Mg2Si [Pnma], Cu substituting for Mg (12-fold site), 1 in 16 by optPBE-vdW => electronic DOS in a window of about ±0.4 eV centered on the Fermi energy 0.252 states/eV per atom
TaNbN [P-3m1, no. 164] by PBEsol => bulk modulus B 270 GPa
Cs2KTiF6 [Fm-3m, no. 225], neutral Cs vacancy, supercell size: 30 atoms by PBEsol => average outward relaxation of the first-neighbor shell around the defect 0.096 angstrom, largest host-atom relaxation distance 0.153 angstrom
Ti2Pd3 [C2/m, no. 12] by PBEsol => electronic DOS in a window of about ±0.4 eV centered on the Fermi energy 0.919 states/eV per atom
MgCu5 [R32, no. 155] by HSE06 => electronic DOS in a window of about ±0.4 eV centered on the Fermi energy 0.242 states/eV per atom
Ag2SnTe3 [Cmc21] by HSE06 => average volume per atom 34 Å3/atom
MgMnSe2O8 [I-4m2], neutral Mg-on-Se antisite (site 2 of 2), 36-atom cell by r2SCAN+rVV10 => total magnetization of the cell 11 μ_B, highest spin moment of any atom 4.555 μ_B
ScMoC2 (11-20) surface [P63/mmc, no. 194], 7.8 Å thick film by HSE06 => calculated bandgap 0.0 eV
GeBi2Sb2Te7 [P-3m1, no. 164], neutral Te interstitial, 36-atom simulation cell, with respect to the elemental phases by TM (remark: doubtful: it includes the strain energy of another functional's geometry) => formation enthalpy 1.2 eV
Yb4Rh7Ge6 [Im-3m, no. 229], neutral Rh vacancy (4-fold site), 34-atom simulation cell, with respect to the elemental phases by r²SCAN (remark: doubtful) => formation enthalpy 2.1 eV
RhCo (10-10) surface [P-3m1, no. 164], 6.8 Å thick film by HSE06 (remark: doubtful: the cells may be in different spin or electronic states, so their differences needn't come from the stated change) => electronic DOS in a window of about ±0.2 eV centered on the Fermi energy 0.432 states/eV per atom, spin polarisation of the electronic states near the Fermi level -17.01 %, highest spin moment of any atom 2.233 μ_B
Sc2TiGa9 [P4/mmm], neutral Ga vacancy (site 2 of 4), 24-atom cell by rev-vdW-DF2 => electronic DOS in a window of about ±0.4 eV centered on the Fermi energy 0.394 states/eV per atom